Computed values

Q: What does GGA-PBE give for a neutral germanium antisite on the silicon site (GeSi) in GeSiO4 (P21/c) (36-atom cell)?
A: The average outward movement of the atoms coordinating the defect site is 0.075 Å and the greatest distance moved by any host atom is 0.089 Å.

Task: estimate the rVV10 result for a neutral iodine vacancy (VI) (site 2 of 5) in Ge3BrI5 (P3m1) (36-atom cell).
Answer: average outward movement of the atoms coordinating the defect site -0.210 Å and greatest distance moved by any host atom 0.470 Å

Task: estimate the r²SCAN result for a neutral Ga-on-Al antisite (site 1 of 3) in Ga2Al3Sb5 (Cm) (30-atom cell).
Answer: average outward movement of the atoms coordinating the defect site -0.011 Å and greatest distance moved by any host atom 0.011 Å

Task: estimate the GGA-PBE result for a neutral cadmium antisite on the zinc site (CdZn) in CdZnGe2O6 (R3) (40-atom cell).
Answer: average outward movement of the atoms coordinating the defect site 0.113 Å and greatest distance moved by any host atom 0.117 Å

Q: What does GGA-PBEsol give for a neutral arsenic vacancy (VAs) in In3AsSb2 (Cm) (under +2.25% of biaxial strain in the (001) plane, 30-atom cell)?
A: The average outward movement of the atoms coordinating the defect site is -0.192 Å and the greatest distance moved by any host atom is 0.494 Å.

Q: What does r²SCAN give for a neutral tantalum vacancy (VTa) (site 1 of 2) in LaYTa2O8 (C2) (24-atom cell)?
A: The average outward movement of the atoms coordinating the defect site is -0.504 Å and the greatest distance moved by any host atom is 1.839 Å.

Task: estimate the GGA-PBEsol result for a neutral Sn vacancy in PbSn2SSe2 (P-3m1) (24-atom cell).
Answer: average outward movement of the atoms coordinating the defect site 0.140 Å and greatest distance moved by any host atom 0.279 Å

Q: What does r²SCAN give for a neutral oxygen vacancy (VO) in CrGaO3 (R3c) (40-atom cell)?
A: The average outward movement of the atoms coordinating the defect site is -0.078 Å and the greatest distance moved by any host atom is 0.357 Å.

Q: What does GGA-PBEsol give for a neutral palladium vacancy (VPd) (next to 4 S) in PdSeS (P21/c) (24-atom cell)?
A: The average outward movement of the atoms coordinating the defect site is 0.135 Å and the greatest distance moved by any host atom is 0.270 Å.

Q: What does PBE+D3(BJ) give for a neutral niobium vacancy (VNb) (next to 3 S and 3 Se) in Nb2S3Se (P3m1) (24-atom cell)?
A: The average outward movement of the atoms coordinating the defect site is 0.048 Å and the greatest distance moved by any host atom is 0.531 Å.

Q: What does GGA-PBE give for a neutral tin vacancy (VSn) in SnGe7 (Pmm2) (32-atom cell)?
A: The average outward movement of the atoms coordinating the defect site is -0.427 Å and the greatest distance moved by any host atom is 0.579 Å.

Task: estimate the GGA-PBEsol result for a neutral platinum antisite on the iron site (PtFe) in FeCo2PtNi4 (P-4m2) (32-atom cell).
Answer: average outward movement of the atoms coordinating the defect site 0.044 Å and greatest distance moved by any host atom 0.059 Å

Task: estimate the GGA-PBEsol result for a neutral magnesium vacancy (VMg) in MgCdF4 (P4/mmm) (24-atom cell).
Answer: average outward movement of the atoms coordinating the defect site 0.252 Å and greatest distance moved by any host atom 0.253 Å

Task: estimate the GGA-PBE result for a neutral nitrogen vacancy (VN) (site 5 of 6) in In5AlN6 (P3m1) (36-atom cell).
Answer: average outward movement of the atoms coordinating the defect site -0.069 Å and greatest distance moved by any host atom 0.086 Å

Task: estimate the GGA-PBEsol result for a neutral Li-on-Ta antisite in Li2TaNbO6 (R3) (40-atom cell).
Answer: average outward movement of the atoms coordinating the defect site 0.078 Å and greatest distance moved by any host atom 0.241 Å

Task: estimate the GGA-PBEsol result for a neutral O vacancy (site 1 of 2) in GaAlO3 (R32) (40-atom cell).
Answer: average outward movement of the atoms coordinating the defect site -0.097 Å and greatest distance moved by any host atom 0.329 Å

Task: estimate the GGA-PBE result for a neutral phosphorus vacancy (VP) in CaFe2PAs (I4mm) (25-atom cell) (remark: doubtful).
Answer: average outward movement of the atoms coordinating the defect site -0.153 Å and greatest distance moved by any host atom 0.158 Å

Task: estimate the r²SCAN result for a neutral vanadium vacancy (Vac_V) in cubic V3Si (32-atom cell).
Answer: average outward movement of the atoms coordinating the defect site 0.011 Å and greatest distance moved by any host atom 0.186 Å

Q: What does PBE+D3(BJ) give for a neutral selenium vacancy (VSe) (site 1 of 4) in ZrSnSe4 (P-3m1) (36-atom cell)?
A: The average outward movement of the atoms coordinating the defect site is 0.058 Å and the greatest distance moved by any host atom is 0.567 Å.

Task: estimate the GGA-PBE result for a neutral Zn-on-Al antisite (next to 10 Al and 2 Zn) in Zn2Al5 (C2/m) (35-atom cell).
Answer: average outward movement of the atoms coordinating the defect site -0.002 Å and greatest distance moved by any host atom 0.016 Å

Task: estimate the r²SCAN result for a neutral aluminum vacancy (VAl) (3-fold site) in Al2Se3 (R3) (30-atom cell) (remark: doubtful: the cell, or its vacuum, may be too small for this result).
Answer: average outward movement of the atoms coordinating the defect site 1.108 Å and greatest distance moved by any host atom 1.744 Å

Q: What does GGA-PBEsol give for a neutral V vacancy in AlVN2H (P-6m2) (under +2% of biaxial strain in the (0001) plane (on the ordered crystal's own axes), 35-atom cell)?
A: The average outward movement of the atoms coordinating the defect site is 0.359 Å and the greatest distance moved by any host atom is 0.477 Å.

Q: What does r2SCAN+rVV10 give for a neutral zirconium vacancy (VZr) in ZrMoTe4 (P21/m) (24-atom cell)?
A: The average outward movement of the atoms coordinating the defect site is -0.072 Å and the greatest distance moved by any host atom is 0.558 Å.

Q: What does GGA-PBEsol give for a neutral sulfur antisite on the lead site (SPb) (site 2 of 2) in Pb3Sn3S3Te2Se (Cm) (36-atom cell)?
A: The average outward movement of the atoms coordinating the defect site is 0.087 Å and the greatest distance moved by any host atom is 0.422 Å.